Calculated properties

Formula & Space group & Case & Theory & Result \\
\hline
In$_{2}$Al$_{2}$NAs$_{3}$ & Amm2 & - & HSE06 & lowest zone-centre optic mode frequency (negative when imaginary) 41.19 cm-1 \\
GaAl4Sb5 & Cm & - & PBEsol & lowest zone-centre optic mode frequency (negative when imaginary) 52.21 cm-1 \\
O8 P2 Sr1 Ti1 & P-3 & - & SevenNet-l3i5 (machine-learned potential) & lowest zone-centre optic mode frequency (negative when imaginary) 37.53 cm-1 \\
TiIr$_{7}$ & Fm$\bar{3}$m & +2% isotropic strain within the (001) plane & GFN1-xTB (tight binding) & lowest zone-centre optic mode frequency (negative when imaginary) 70.25 cm-1 \\
Al$_{4}$P$_{2}$AsSb & R3m & +1.5% isotropic strain within the (0001) plane & r2SCAN & lowest zone-centre optic mode frequency (negative when imaginary) 56.73 cm-1; average κ$_{L}$ at 300 K 30.26 W/(m·K); in-plane (⊥ c) lattice thermal conductivity at 300 K 38.44 W/(m·K); mean κ$_{lat}$ of the monoisotopic crystal at T = 300 K 30.53 W/(m·K) \\
La$_{2}$B$_{3}$C & Imm2 & - & PBEsol & lowest zone-centre optic mode frequency (negative when imaginary) 98.26 cm-1 \\
ordered Si$_{0.25}$Ge$_{0.75}$ & R$\bar{3}$m & - & PBEsol & lowest zone-centre optic mode frequency (negative when imaginary) 53.39 cm-1 \\
ScGeSe$_{3}$ & Cmc2$_{1}$ & +1% isotropic strain within the (010) plane & r2SCAN+rVV10 & lowest zone-centre optic mode frequency (negative when imaginary) 20.13 cm-1 \\
Cd3Zn2STe4 & Cm & -1.2% biaxial strain in the (010) plane & PET-MAD-S 1.6 (machine-learned potential) & lowest zone-centre optic mode frequency (negative when imaginary) 28.87 cm-1 \\
Fr$_{2}$LuAgBr$_{6}$ & Fm$\bar{3}$m & +1.5% uniaxial deformation along [110], cell otherwise fixed & r2SCAN & lowest zone-centre optic mode frequency (negative when imaginary) 23.13 cm-1; one-third of the trace of the high-frequency dielectric tensor 3.400; mean long-wavelength refractive index 1.844 \\
Ag$_{2}$CdGeSe$_{3}$Te & Cm & +1.6% (010) biaxial strain, out-of-plane dimension fixed & r2SCAN & lowest zone-centre optic mode frequency (negative when imaginary) 30.71 cm-1 \\
Ti$_{2}$CoSi & F$\bar{4}$3m & - & PBEsol & lowest zone-centre optic mode frequency (negative when imaginary) 210.0 cm-1 \\
Be$_{2}$PN$_{3}$ & Cmc2$_{1}$ & under 10 GPa pressure & r2SCAN+D3(BJ) & lowest zone-centre optic mode frequency (negative when imaginary) 333.6 cm-1; one-third of the trace of the high-frequency dielectric tensor 4.325; mean long-wavelength refractive index 2.080 \\
Ni3Sn & I4/mmm & -2% biaxial strain in the (110) plane & PBEsol & lowest zone-centre optic mode frequency (negative when imaginary) 168.3 cm-1 \\
stannic sulfide (SnS$_{2}$) & I4/mmm & - & r2SCAN+rVV10 & lowest zone-centre optic mode frequency (negative when imaginary) -30.06 cm-1 \\
double perovskite Ba$_{2}$ScTaO$_{6}$ & Fm$\bar{3}$m & - & PBEsol & lowest zone-centre optic mode frequency (negative when imaginary) 84.76 cm-1 \\
HgMn$_{3}$SeTe$_{3}$ & P3m1 & in the HgZn$_{3}$SeTe$_{3}$ lattice & r2SCAN & lowest zone-centre optic mode frequency (negative when imaginary) 10.86 cm-1 \\
L21 Co$_{2}$FeAl & - & +1.5% uniaxial deformation along [111], cell otherwise fixed & EAM (force field) & lowest zone-centre optic mode frequency (negative when imaginary) 181.1 cm-1 \\
Sc$_{2}$SbBi & P6$_{3}$/mmc & under 4 GPa pressure & r2SCAN & lowest zone-centre optic mode frequency (negative when imaginary) 62.82 cm-1 \\
B2 VRu & Pm-3m & -1.5% biaxial strain in the (110) plane & PBEsol & lowest zone-centre optic mode frequency (negative when imaginary) 92.82 cm-1 \\
TiNbC$_{2}$ & R3m & - & HSE06 & lowest zone-centre optic mode frequency (negative when imaginary) 195.4 cm-1 \\
IBr3 & P-1 & at 1 GPa & rVV10 & lowest zone-centre optic mode frequency (negative when imaginary) 41.16 cm-1 \\
Ge$_{2}$Si$_{3}$C$_{2}$ & R3m & - & r2SCAN & lowest zone-centre optic mode frequency (negative when imaginary) 59.03 cm-1 \\
Mg2TiO4 & Imma & - & r2SCAN & lowest zone-centre optic mode frequency (negative when imaginary) 173.3 cm-1 \\